{"compound": "hydrogen-passivated Si(110) surface with one H per outermost Si atom", "system": "C atom (in C2H5O2; bonded to 3 H and C) of reacted acetic acid (turned into C2H5O2 (with H from the slab, on Si)), surface coverage 0.80 nm⁻²", "method": "r2SCAN on r2SCAN+rVV10 geometries", "remark": "other products may be lower", "Q_Bader of C (ground state) [e]": -0.02, "q_Bader(C) with the core hole (hole charge included) [e]": -1.13, "Bader electrons gained by the adsorbate upon core-hole creation (overestimates the charge transfer)": 0.12}
{"compound": "reaction Ru(C2H5)* + O* → Ru(CH3CH)* + OH* on the Ru(10-11) surface", "method": "r2SCAN+rVV10//rev-vdW-DF2", "remark": "this method puts whole depositions too far uphill", "ΔE of reaction with adsorbates at infinite separation [eV]": 0.33}
{"compound": "gaseous PtMe", "system": "name: methylplatinum", "method": "B2GP-PLYP-D3(BJ)//ωB97X-D3(BJ)", "remark": "not checked against measurements; includes a large, rough spin-orbit shift", "vertical EA [eV]": 1.54, "electron affinity (adiabatic) [eV]": 1.58, "anion vertical detachment energy [eV]": 1.57}
{"compound": "Σ3 (112)[1-10] symmetric tilt grain boundary of CsCl-structured RuAl with substitutional Al on Ru sites", "system": "solute concentration per unit boundary area: 1.15 nm⁻²", "method": "LAK + Landauer transport", "remark": "the same calculation in r2SCAN missed its lab check on pure metals' clean boundaries; may not be converged", "RA_doped − RA_clean [fΩ m²]": 0.227, "ASR (area-specific resistance) [fΩ m²]": 0.924, "average electron reflection coefficient [%]": 55.7, "ballistic Landauer conductance per unit area [×10¹⁵ S/m²]": 0.6034}
{"compound": "a vacancy of Sn in free-standing monolayer SnS (puckered)", "method": "r2SCAN+rVV10", "remark": "one charge is never the lowest in HSE06 (negative U); an unsure charge correction; such values missed their lab check", "(+/2+) level relative to the valence band maximum [eV]": -0.19, "(+/2+) level's depth below the conduction band minimum [eV]": 2.06, "vacuum-referenced (+2/+1) charge transition level [eV]": -5.14}
{"compound": "5-fold site of α-AlF3(01-12)", "system": "reaction Al* + 3 F* + Hhfac(g) → Al vacancy + AlF2(hfac)(g) + HF(g) at a top Al atom (originally bonded to 5 F), surface area of 1.92 nm² per cell", "method": "r2SCAN+rVV10", "remark": "this method missed its lab check on which materials etch", "overall reaction energy per atom removed [eV]": 4.75}
{"compound": "C adatom on freestanding monolayer 1T-PtSe2", "method": "HSE06", "ground-state charge for electron chemical potential at midgap [e]": 0.00, "maximum stable charge state [e]": 1, "lowest stable charge state [e]": -1}
{"compound": "amorphous SiOₓ with x = 1.75 (modelled as Si40O70)", "system": "reaction Si-O + H2O → Si-OH + H-O of one molecule with one Si-O bond, at one 1.62 Å bond picked as typical, with the attacked Si bonded to 4 O, and the leaving O to 2 Si at an angle of 125° to the bond", "method": "PBE0-D3(BJ) on r2SCAN+rVV10 geometries", "remark": "not checked against measurements; the glass is a bond-switching model", "E(pre-reaction complex) − E(empty glass) − E(free molecule) [eV]": -0.42}
{"compound": "half-Heusler MgNiBi", "method": "r2SCAN", "length of lattice vector a [Å]": 6.2001, "measured": "a = 6.162 Å (MgAgAs type)"}
{"compound": "amorphous SiO2 with 4.1 OH/nm²", "system": "reaction [C2H3O2]* + Ru(EtCp)(NC4H4) → EtCp* + [C2H3O2]Ru(NC4H4) (Ru(EtCp)(NC4H4) = (ethylcyclopentadienyl)(pyrrolyl)ruthenium) at a full inhibitor layer of acetic acid (bound by AcOH + OH* → C2H3O2* + H2O; 3.4 per nm²), A = 1.45 nm² per cell", "method": "optB88-vdW//r2SCAN+rVV10", "remark": "not checked against measurements; one patch of a glass that a learned potential made; the by-product is still bonded; the slab has a lower form", "reaction energy ΔEr from isolated reactants to the intermediate before by-product release [eV]": 1.17}
{"compound": "single Ga-for-Al substitution 4.3 Å under the mixed Al–Rh termination of RhAl(110)", "method": "rev-vdW-DF2", "remark": "this method missed its lab check on pure metals", "reaction energy of Ga-for-Al substitution by GaH3 gas, with 3/2 H2(g) and solid Al as by-products [eV]": -0.65}
{"compound": "amorphous In-Ga-Zn oxide (In:Ga:Zn = 3:1:1)", "system": "H atom (neighbours Zn at 1.69 Å (which has 3 O), In at 1.93 Å (5 O); nearest O at 2.77 and 2.81 Å) at an O vacancy holding two H (charge 0; as two H on metals; the missing O was bonded to 2 In and 2 Zn; nearest metals Zn at 1.9 Å, In at 2.2 Å, Zn at 2.5 Å, In at 2.5 Å and Zn at 3.0 Å)", "method": "LAK on r2SCAN geometries", "remark": "such values missed their lab check, which had only other elements; a learned potential made the glass", "electric quadrupole coupling constant C_Q of the ²H nucleus [MHz]": 0.064, "electric field gradient asymmetry parameter": 0.23}